compound, symmetry, system, theory, ¹¹⁵In nuclear quadrupole coupling constant [MHz], net spin within the atom's Voronoi cell [electrons]
bixbyite In2O3, "Ia-3, cubic", "Ni on the In site, charge 0, spin 1/2, on the In site with 6 O at a mean 2.18 Å, about Ci symmetry, nucleus: In with 6 O at 2.13 to 2.24 Å, 3.27 Å from the atom with the most spin, mean of 2 alike", DD-PBE0 on HSE06 geometries, 137, 0.001
Ga1 In1 O4 Zn1, "P2/m, monoclinic", "H at an interstitial site paired with a vacant In site, Ga and Zn ordered in rows, charge -1, spin 1/2, on the In site with 6 O at a mean 2.19 Å, about Cs symmetry, nucleus: In with 6 O at 2.12 to 2.27 Å, 3.99 Å from the atom with the most spin, mean of 2 alike", PBEsol on HSE06 geometries, -127, 0.000